Calculated properties

[r²SCAN] Ru (P63/mmc), Al-Cl pair (Al on Ru's site and Cl off-centre on a vacant Ru site), 96-site supercell, 3.57 Å apart, on lattice sites 3.79 Å apart, sharing 2 host neighbours, Cl beside 3 Ru: change in relaxation volume upon pair formation = -0.1 Å^3, maximum host-atom displacement = 0.09 Å, partial charge on aluminum from Bader analysis = 1.99 e, minimum Al-Ru distance = 2.65 Å, off-center displacement of Al = 0.02 Å, partial charge on chlorine from Bader analysis = -0.47 e
[r²SCAN+rVV10] β-Si3N4(0001) with NH2 at 6.0 × 10¹⁴ cm⁻² and NH at 6.0 × 10¹⁴ cm⁻², reaction N-H* + BMe3 → N-BMe2* + CH4 (first ligand exchange), in-plane supercell area of 1.50 nm² (remark: charges from the smooth valence density): Bader charge on the reacting N atom in the transition state = -1.88 e, Bader charge on the reacting H atom in the transition state = 0.33 e, Bader charge on the reacting B atom in the transition state = 2.03 e, Bader charge on the reacting C atom in the transition state = -0.48 e
[GGA-PBEsol] W self-diffusion along the Σ3 (112)[1-10] symmetric tilt grain boundary in bcc W (remark: the same calculation in r2SCAN missed its lab check): E_m of the W vacancy along [1-10] = 1.60 eV, E_m of the W vacancy along [11-1] = 1.37 eV, W self-interstitial migration energy along [1-10] = 1.32 eV, W self-interstitial migration energy along [11-1] = 0.00 eV
[r²SCAN + T-matrix and Boltzmann transport] cubic BAs (F-43m, no. 216), Mo_i, uncharged defects, concentration 1×10^20 cm^-3 (remark: this method missed its lab check): κ_L (300 K, massless defect, IFC perturbation only) = 91.4 W/mK
[r²SCAN] clean MgO(100) surface, recoil ejection of Mg from the surface, kick 25° from the outward normal at a random open azimuth to the Mg atom with 5 Mg-O bonds to the surface, 0.04 Å below the highest atom, 1.41 nm² cell at 0 K: mean d_Mg-O to the surface prior to the kick = 2.10 Å, QTAIM charge of the kicked Mg atom prior to the kick = 1.67 e, average Bader charge on the bonded O neighbours prior to recoil = -1.67 e
[r²SCAN] a-InZnO (In:Zn = 2:1), In atom (bonded to 6 O at 2.13 to 2.25 Å), undefected host, quenched structure no. 8 (remark: such values missed their lab check, which had only other elements; a learned potential made the glass; the sign means little, as η is near 1): ¹¹⁵In C_Q = 155 MHz, η (EFG) = 0.92
[HSE06 on r²SCAN geometries] InP (F-43m, no. 216), Be_In at the In core of the perfect 60° dislocation, Burgers vector 1/2⟨110⟩, line along ⟨110⟩, glide plane (111), core structure: glide set, with a 5/7 ring and a single period, one defect per 16.7 Å of line (remark: the same calculation in r2SCAN missed its lab check in Si; includes the potential of a charged line, which depends on the cell): defect–dislocation interaction energy at defect charge q = -1, with attraction counted as positive = 0.56 eV
[r²SCAN ΔSCF on r²SCAN+rVV10 geometries] hydroxylated β-Ga2O3(010), with 5.8 terminal OH and 5.8 bridging OH per nm², surface O atom (bonded to H and Ga, and to Si of the adsorbate; donating an H bond to Cl; 0.2 Å below the adsorbate-free surface's top heavy atom) beside reacted SiMe3Cl (split into C3H9Si (on O) and Cl (on Ga)), coverage 0.73 per nm² (remark: its lab check passed, but had no case like this; other products may be lower): O 1s binding energy (referenced to the vacuum level of the adsorbate-free surface, calibrated to one measured line) = 538.20 eV, oxygen 1s core-electron binding energy shift (ΔCEBE) from the same level in the substrate = 2.46 eV, initial-state component of the O 1s binding energy shift with respect to the substrate line = 1.51 eV, final-state relaxation term in BE(O 1s) − BE(substrate O 1s) = 0.95 eV
[r²SCAN + harmonic transition-state theory] near-interface N dangling bond with mixed back bonds (two Si, one Ga) for Si3N4 on polar-oriented Al0.25Ga0.75N, 1.4 Å into the amorphous Si3N4 from interface 1, the metal face, (0001), of Al0.25Ga0.75N against Si3N4, total charge 0, reaction: N-H → bare N + H on a nearby anion (remark: one path at one site in one model; a route with other bond changes is lower; only H's modes are counted; no tunnelling; not checked against measurements): KIE (k_H/k_D) of the forward reaction at 125 °C = 4.0, KIE (k_H/k_D) of the forward reaction at 400 °C = 2.4, ratio of reverse rate constants for H and D, k_r(H)/k_r(D), at 125 °C = 3.5, ratio of reverse rate constants for H and D, k_r(H)/k_r(D), at 400 °C = 2.2
[GGA-PBEsol] BaTiO3 (perovskite, 8 f.u. cell, 4 La in place of Ba, 4 Al in place of Ti), Cc (No. 9), one stress-free SQS cell, pseudocubic setting with a ≤ b ≤ c (remark: the same calculation in PBEsol on the r2SCAN+rVV10 structure missed its lab check): a-axis high-frequency permittivity ε_∞ = 5.53, ε_∞ (E ∥ b) = 5.53, c-axis electronic dielectric constant = 5.52
[r²SCAN+rVV10] hydroxylated α-Al2O3(1-102) with surface densities of 4.1 nm⁻² terminal OH and 4.1 nm⁻² bridging OH, etch step *Al + *OH + HCl(g) + H2O(g) → *Al-Cl + H2O(g) + H2O(g) (HCl turning OH into H2O, with H2O as the proton's relay), simulation cell of 1.22 nm² (remark: not checked against measurements): energy change on co-adsorbing the two unreacted molecules (negative means bound) = -2.57 eV, energy of reaction for the most favourable site examined, with reactants and products at infinite separation = -0.34 eV
[HSE06 on r²SCAN+rVV10 geometries] γ-InSe (R3m) doped with P on 3.12% of the Se sites (5.3×10²⁰ cm⁻³), bulk, neutral dopants in a periodic supercell, site with 3 In neighbors below the layer midplane (along z), pristine r2SCAN+rVV10 lattice constants, 3m site symmetry, SOC neglected (remark: not checked against measurements; another form is close in energy, and other methods may prefer it): Fermi level position below the valence band maximum of the undoped host at the same hole concentration with a jellium background = 0.333 eV
[HISS] O atom in an interstitial position near the boundary between orthorhombic Hf0.5Zr0.5O2(100) and amorphous SiO2, 5.6 Å into the orthorhombic Hf0.5Zr0.5O2 from interface 2, bonded to 2 Hf + 1 O at charge 0, bonded to 2 Hf + 1 Zr at charge -2 (remark: one site in one model; the same calculation in HSE06 missed its lab check): ε(0/-2) above the valence band of orthorhombic-phase Hf0.5Zr0.5O2 = 2.91 eV
[GGA-PBEsol] perovskite BaTiO3 with 1 Sr for Ba and 1 Zr for Ti in 8 formula units, one quasi-random cell, stress-free, space group R3m (remark: not checked against measurements): lowest zone-center optical phonon frequency of the 40-atom cell without LO-TO splitting = 91 cm⁻¹, frequency of the highest zone-center optical mode (40 atoms per cell, no LO/TO splitting) = 796 cm⁻¹
[r²SCAN+rVV10] wurtzite Zn0.67Mg0.33O(0001) capacitor with short-circuited Mo(110) electrodes, 8 cation planes thick, ordered alloy with zigzag chains of the rarer cation, bcc Mo strained to fit the film, single domain, planes counted from the interface that the polarization points away from (remark: not checked against measurements; the electrode is strained by up to 5.3%; an interface reacted): average cation charge from Bader analysis in cation layer 7 = 1.40 e, average cation charge from Bader analysis in cation layer 8 = 1.04 e
[CCSD(T)//ωB97X-D3(BJ)] Al(CH3CH(CH3)O)(CH3)2(g) + HBr(g) → Al(CH3CH(CH3)O)(CH3)Br(g) + CH4(g) (remark: the same calculation in ωB97M-V missed its lab check on activation energies; its basis overbinds saddles with such heavy atoms, so the barrier is probably too low): enthalpic barrier at 298 K from infinitely separated reactants along the singlet reaction path = 10.1 kJ/mol
[r²SCAN] amorphous Ga-Zn oxide (Ga:Zn = 5:1), O atom (bonded to 3 Ga and 1 Zn; 3.75 Å from the defect) at an O vacancy (charge 0; the missing O was bonded to 3 Ga; nearest metals Ga at 1.5 Å, Ga at 1.5 Å, Ga at 2.4 Å, Ga at 2.9 Å and Ga at 3.3 Å) (remark: not checked against measurements; a learned potential made the glass; with the core hole its sign may differ): O 1s BE shift (initial state only) vs. mean O BE of the defect-free film = 0.17 eV, initial-state O 1s core-level binding energy shift relative to the same atom in the defect-free structure = 0.00 eV
[r²SCAN] HfB2 (P6/mmm, no. 191), migration of the Mg interstitial: Bader charge on Mg at the saddle point = 1.46 e, μ(Mg) at the transition state = 0 μB, relaxation volume at the saddle point = 19.6 Å^3, minimum Mg-Hf distance at the transition state = 2.10 Å, minimum Mg-B distance at the transition state = 2.11 Å
[ωB97X-D3(BJ)] precursor complex for the gas-phase MoBr4 + SiH2 → Mo(SiH2Br)Br3 insertion, triplet multiplicity: molar entropy at 298 K and 1 bar referenced to the isolated reactants = -140.9 J/(mol K), r_Mo–H (extra reactant–reactant bond) = 1.90 Å, Mayer bond order of the extra molybdenum–hydrogen bond connecting the two reactant fragments = 0.36, Hirshfeld charge of the first reactant fragment = 0.08 e, net spin population (α − β) on the first reactant moiety = 1.96
[r²SCAN+rVV10] m-phase Hf0.5Zr0.5O2 (P21/c) with a tin content of 6.25% of all cations, epitaxially strained to the (111) plane of the polar phase at -2% biaxial strain, in its own lowest-energy orientation, single Hf15Zr15Sn2O64 SQS (remark: the monoclinic phase is strongly distorted): mean BEC of Sn = 4.45 e, mean BEC of Hf = 5.19 e, mean BEC of Zr = 5.28 e, mean BEC of O = -2.59 e
[RPBE//rev-vdW-DF2] CH adlayer on Al-terminated D0₂₃ ZrAl3(110), in-plane cell area 1.47 nm² (remark: not checked against measurements): ΔE_f per adsorbate at 0.7 nm^-2 vs. CH4(g) and H2(g), mean = 1.43 eV, ΔE_f per adsorbate at 4.1 nm^-2 vs. CH4(g) and H2(g), mean = 1.71 eV, ΔE_f per adsorbate at 6.1 nm^-2 vs. CH4(g) and H2(g), mean = 1.79 eV, ΔE_f per adsorbate at 8.2 nm^-2 vs. CH4(g) and H2(g), mean = 1.86 eV
[r²SCAN on HSE06 geometries] rutile TiO2, Cr_Ti, charge +1, spin 1/2, about C1 symmetry, nucleus: Ti with 6 O at 1.92 to 2.00 Å, 2.96 Å from the atom with the most spin (remark: hardly checked against measurements for such a metal; in a test radical the isotropic part was over 25% off the all-electron value): isotropic HFCC of titanium-47 = -8.51 MHz, ⁴⁷Ti anisotropic hyperfine coupling b (A∥ = a + 2b) = -0.58 MHz
[PBEsol ΔSCF on r²SCAN+rVV10 geometries] hydroxylated w-ZnO(0001) with a bridging OH coverage of 5.6 nm⁻², C atom (bonded to H and 2 C, and to Zn of the surface) of intact adsorbed acetylacetone (enol), adsorbate coverage of 0.92 per nm² (remark: the slab has an unscreened polarization field; the slab's own field lowers the top's lines by roughly 0.2 eV against the substrate's; at best metastable, as a reacted form is lower; a bond of the surface opens): C 1s binding energy (referenced to the vacuum level of the adsorbate-free surface, calibrated to one measured line) = 287.40 eV
[GGA-PBEsol] Ho-substituted polar orthorhombic HfO2 with Ho on 6.25% of cation sites and 1.56% of the O sites vacant to compensate it, zero pressure, one Hf30Ho2O63 SQS: ⟨ε^S⟩, static relative permittivity = 22.3, low-frequency dielectric constant along [100], the long axis, at constant strain = 19.8, ε_22(0), electronic plus ionic, at fixed strain = 24.1, ε_33^S (static, polar axis c) = 23.0
[r²SCAN + harmonic transition-state theory] MoSi2 (I4/mmm, no. 139), migration of the F interstitial, along [001], the slowest diffusion direction (remark: not checked against measurements; most of the impurity would be trapped at vacancies, so a measured diffusivity would be lower): log₁₀ D (D in m²/s) at 100 °C = -16.8, log₁₀ D (D in m²/s) at 400 °C = -12.1, log₁₀ D (D in m²/s) at 800 °C = -10.0, activation energy for diffusion from the Arrhenius slope at 400 °C = 0.77 eV, base-10 logarithm of the Arrhenius prefactor for diffusion in m²/s at 400 °C = -6.3
[r²SCAN+rVV10] isolated Ca atom on substrate-free 1T-HfSe2 single layer with a cross-layer Se vacancy pair on nearest-neighbour top and bottom sites (remark: this method missed its lab check; the empty opening is metastable): −ΔE_ads at the most stable site, relative to the free atom = 3.14 eV, relative energy of the deepest site (zero: Ca atom in its bulk) = -0.90 eV, energy of the lowest-energy site referenced to the adatom on the pristine sheet = 0.32 eV
[HSE06-D3(BJ)//r²SCAN+rVV10] amorphous HfOF2, reaction Hf* + F* + SiI4(g) → HfI* + SiFI3(g) at a top Hf atom (originally bonded to 6 F), 1.39 nm² cell (remark: not checked against measurements; one site of one small amorphous model): reaction energy of the ligand uptake step = -0.12 eV
[DD-PBE0 on HSE06 geometries] tetragonal SrTiO3 (I4/mcm), Zn on Ti's site, charge -1, spin 1/2, about C1 symmetry (remark: this charge is never the stable one; some of the distortion may be the host's own): summed spin population Σρ(O) = 1.03 electrons, summed spin population Σρ(Sr) = -0.01 electrons, summed spin population Σρ(Ti) = -0.04 electrons, summed spin population Σρ(Zn) = 0.02 electrons
[r²SCAN] a-InGaO (In:Ga = 1:2), O atom (bonded to 2 In and 1 Ga; 3.41 Å from the defect) at an O vacancy holding two H (charge +2; as one H on metal and a hydroxyl; the missing O was bonded to 2 Ga; nearest metals Ga at 1.8 Å, Ga at 2.0 Å, Ga at 2.7 Å, In at 3.3 Å and In at 3.5 Å) (remark: not checked against measurements; a learned potential made the glass; without the cell's charged background, about 0.2 eV higher per unit of positive charge; with the core hole its sign may differ): O 1s BE shift (initial state only) vs. mean O BE of the defect-free film = 0.03 eV, initial-state O 1s core-level binding energy shift relative to the same atom in the defect-free structure = 0.00 eV
[HSE06] an O vacancy with added F near the interface of Al2O3 on Al0.25Ga0.75N(0001), 1.1 Å into the amorphous Al2O3 from interface 2, the N face, (000-1), of Al0.25Ga0.75N against Al2O3 (remark: one site in one model; a nearby site is lower; a lower state of another sort isn't counted; a lower structure may be missing; not checked against measurements): F binding energy (positive if bound) relative to interstitial F 5.2 Å into amorphous Al2O3, Fermi level at the VBM of Al0.25Ga0.75N = 3.44 eV
[HISS] interstitial O near the interface of amorphous HfO2 on amorphous InGaZnO4, 3.2 Å into the amorphous HfO2 from interface 2, bonded to 1 Hf + 1 O at charge +2, bonded to 1 Ga + 2 In + 1 Zn at charge -2, Fermi level at the VBM of amorphous InGaZnO4, against O2 molecules (remark: one site in one model; the defect moves or rebonds away from this site; its depth differs with its charge; not checked against measurements): E_form(q = -1) = 4.11 eV
[r²SCAN+rVV10] Y- and Ta-codoped o-Hf0.5Zr0.5O2 (Pca2₁), Y at 6.25% and Ta at 6.25% of the cation sublattice, epitaxially strained to the (001) plane of the polar phase at +2% biaxial strain, in its own lowest-energy orientation, single Hf14Zr14Y2Ta2O64 SQS (remark: not checked against measurements): energy difference from the polar Pca2_1 film, E − E_film(Pca2_1) = -11.7 meV per formula unit